Calculated properties

Mo6Zn7O24 (space group P-1, #2) by r2SCAN+U -> theoretical density 4.61 g/cm^3, energy relative to competing phases 65 meV/atom
Ga4Fe3Ge3 (space group Im-3m, #229) by r²SCAN -> theoretical density 7.22 g/cm^3, energy relative to competing phases 218 meV/atom, cohesive energy (E_coh) 3.56 eV atom⁻¹, density of states at the Fermi level 0.50 per eV per atom
SrBi2SiO6 (space group Cmc21) by r²SCAN -> theoretical density 6.92 g/cm^3, cohesive energy (E_coh) 5.07 eV atom⁻¹
ZnTi2GeS6 (space group P-3m1) by r2SCAN+rVV10 -> theoretical density 3.86 g/cm^3, energy relative to competing phases 185 meV/atom, cohesive energy (E_coh) 4.39 eV atom⁻¹, density of states at the Fermi level 0.22 per eV per atom
RuMn3TiP4 (space group P21/m, #11) by r2SCAN+rVV10 -> theoretical density 5.88 g/cm^3, energy relative to competing phases 108 meV/atom, cohesive energy (E_coh) 4.70 eV atom⁻¹, density of states at the Fermi level 0.30 per eV per atom
GaAuPdSc (space group F-43m, #216) by revTPSS -> theoretical density 10.54 g/cm^3, density of states at the Fermi level 0.47 per eV per atom
Rb4Ti2NH2OF15 (space group P1) by r²SCAN -> theoretical density 3.31 g/cm^3, energy relative to competing phases 9 meV/atom, cohesive energy (E_coh) 4.38 eV atom⁻¹
Cr2Ge (space group I4/mmm, #139) by r²SCAN -> theoretical density 6.53 g/cm^3, energy relative to competing phases 79 meV/atom, cohesive energy (E_coh) 3.55 eV atom⁻¹, density of states at the Fermi level 0.36 per eV per atom